According to vdW-DF3-opt2, a substitutional Al impurity at the Mg site in trigonal InAu2La3Mg3 (P31m, trigonal) (substitution level 1/9) has a N(E) within ~0.4 eV of EF of 0.740 states/eV per atom.
At the r²SCAN level, a substitutional Al impurity at the Zn site (next to 8 Ca) in monoclinic Zn5AuCa6 (C2/m, monoclinic) (substitution level 1/15) shows a N(E) within ~0.4 eV of EF of 0.598 states/eV per atom.
At the r²SCAN level, tetragonal AgNi3Ca2Sb4 (P-4m2, tetragonal) shows a N(E) within ~0.4 eV of EF of 0.471 states/eV per atom.
According to r²SCAN+D3(BJ), monoclinic Nb2HfSnS8 (P2/m, monoclinic) has a N(E) within ~0.4 eV of EF of 0.417 states/eV per atom.
According to rev-vdW-DF2, trigonal Hf4S2Se5Te (P3m1, trigonal) has a N(E) within ~0.4 eV of EF of 0.159 states/eV per atom.
According to r²SCAN, Lu substituting for La (site 1 of 3) in La5Ru2Ga (Fmmm) (1 in 20) has a N(E) within ~0.4 eV of EF of 0.843 states/eV per atom.
At the PBEsol level, cubic Fe (Fm-3m, cubic) (remark: doubtful) shows a N(E) within ~0.4 eV of EF of 1.629 states/eV per atom.
According to TM, hexagonal Pt6MoCr (P-6m2, hexagonal) has a N(E) within ~0.4 eV of EF of 1.088 states/eV per atom, a spin polarization ratio near the Fermi energy of 29.68 %, a largest single-site spin moment (m_max) of 2.964 μB and an energy of mixing ΔE_mix (reference states: MoPt3 and CrPt3, both in space group P63/mmc) of -13.36 meV/atom.
At the HSE06 level, hexagonal In2Pd4ZrHf (P-6m2, hexagonal) shows a N(E) within ~0.4 eV of EF of 0.465 states/eV per atom.
According to r²SCAN, a neutral Fe-on-Ni antisite in L12 NiFe3 (periodic cell with 32 atoms) has a N(E) within ~0.4 eV of EF of 0.890 states/eV per atom, a spin polarization ratio near the Fermi energy of -71.66 %, a net spin magnetisation per cell of 74.97 μB and a largest single-site spin moment (m_max) of 2.885 μB.
According to PBEsol, La2Pt8P (Cm) has a N(E) within ~0.4 eV of EF of 0.447 states/eV per atom.
At the optPBE-vdW level, 4Ha-NbSe2 shows a N(E) within ~0.4 eV of EF of 0.762 states/eV per atom.
At the LDA level, triclinic Hf3Sc2YC5N (P1, triclinic) shows a N(E) within ~0.4 eV of EF of 0.384 states/eV per atom.
According to PBEsol, rhombohedral Y8As4P3S (R-3m, rhombohedral) has a N(E) within ~0.4 eV of EF of 0.175 states/eV per atom.
According to r²SCAN, a neutral Cu-on-Rh antisite in tetragonal CuRh (I4_1/amd, tetragonal) (periodic cell with 32 atoms) has a N(E) within ~0.4 eV of EF of 1.089 states/eV per atom.
At the PBEsol level, Ti3PdPt2In3 (P-6) shows a N(E) within ~0.4 eV of EF of 0.685 states/eV per atom, a spin polarization ratio near the Fermi energy of 6.12 %, a maximum phonon frequency at Γ (simulation cell) of 233.7 cm⁻¹ and a largest single-site spin moment (m_max) of 0.290 μB.
At the r²SCAN+SOC level, Sc3As2S (C2/m) shows a N(E) within ~0.4 eV of EF of 0.317 states/eV per atom.
At the PBEsol level, tetragonal CoIrW2 (P4/mmm, tetragonal) shows a N(E) within ~0.4 eV of EF of 0.594 states/eV per atom.
According to LDA, a substitutional C impurity at the N site (site 5 of 8) in trigonal CrMo2WN4 (P3m1, trigonal) (x_C = 12.5%) (remark: doubtful: the average over energy may be far from the value at the Fermi level itself, and can even change the other way) has a N(E) within ~0.4 eV of EF of 0.434 states/eV per atom.
At the HSE06 level, a neutral vacancy on the La sublattice (next to 8 Cu and 4 Pd) in orthorhombic Cu3PdLa2 (Fmmm, orthorhombic) (periodic cell with 36 atoms) shows a N(E) within ~0.4 eV of EF of 0.481 states/eV per atom.
At the r²SCAN level, tetragonal AlPt4Sr2Ge3 (P-4m2, tetragonal) shows a N(E) within ~0.4 eV of EF of 0.501 states/eV per atom.
According to r²SCAN+D3(BJ), Ta substituting for V in 2H-VS2 (P63/mmc) (1 in 8) has a N(E) within ~0.4 eV of EF of 0.227 states/eV per atom, a spin polarization ratio near the Fermi energy of -46.80 %, a net spin magnetisation per cell of 7.757 μB and a largest single-site spin moment (m_max) of 1.143 μB.
At the OFR2 level, a neutral vacancy on the Nb sublattice in orthorhombic Al4Ni2Ru3Nb (Amm2, orthorhombic) (periodic cell with 40 atoms) shows a N(E) within ~0.4 eV of EF of 0.336 states/eV per atom.
According to mBEEF, W3VS4Se4 (P3m1) has a N(E) within ~0.4 eV of EF of 0.111 states/eV per atom, a spin polarization ratio near the Fermi energy of -17.45 % and a largest single-site spin moment (m_max) of 1.179 μB.